DFT results

- LaAcCoAlO₆ (P2₁/m, No. 11), no spin: r²SCAN formation energy per atom -3.07 eV/atom